Within PBEsol (partly with r2SCAN force constants) + T-matrix and Boltzmann transport, Sb on Al's site in zinc-blende AlAs [F-43m] (neutral, 1e20 defects/cm³) (remark: the same calculation in r2SCAN missed its lab check; from a small supercell, whose images affect the defect strongly) is found to have a κ$_L$ (300 K, defect mass perturbation only) of 34.5 W m⁻¹ K⁻¹ and a lattice thermal conductivity at room temperature with defect scattering from force-constant changes only of 23.3 W m⁻¹ K⁻¹.

Te on C's site in 3C-SiC [F-43m] (charge +2, no free-carrier scattering, 1e20 defects/cm³) was studied in r2SCAN + T-matrix and Boltzmann transport (remark: this method missed its lab check on dopants that give free carriers; may not be converged in the phonon mesh), where its κ$_L$ (300 K, defect mass perturbation only) equals 189 W m⁻¹ K⁻¹.

Within PBEsol (partly with r2SCAN force constants) + T-matrix and Boltzmann transport, N on a lattice site (N$_\text{C}$) in diamond (C) (-1 charge state, excluding phonon scattering by free carriers) (remark: the same calculation in r2SCAN missed its lab check on dopants that give free carriers; from a small supercell, whose images affect the defect strongly) is found to have a phonon thermal conductivity at room temperature and a defect density of 1 × 10¹⁷ cm⁻³ of 2310 W m⁻¹ K⁻¹, a 300 K lattice thermal conductivity at a defect density of 1E18 cm-3 of 2240 W m⁻¹ K⁻¹, a lattice thermal conductivity (LTC) with 1 × 10^19 defects/cm^3 at room temperature of 1830 W m⁻¹ K⁻¹, a lattice thermal conductivity (LTC) with 1 × 10^20 defects/cm^3 at room temperature of 942 W m⁻¹ K⁻¹ and a phonon thermal conductivity at room temperature and a defect density of 1 × 10²¹ cm⁻³ of 360 W m⁻¹ K⁻¹.

Erbium substituting for indium in InAs (indium arsenide) (neutral, 1e20 defects/cm³) was studied in r2SCAN + T-matrix and Boltzmann transport (remark: this method missed its lab check; the host's gap nearly or wholly closes in this functional), where its κ$_L$ (300 K, defect mass perturbation only) equals 20.4 W m⁻¹ K⁻¹ and its lattice thermal conductivity at room temperature with defect scattering from force-constant changes only equals 14.6 W m⁻¹ K⁻¹.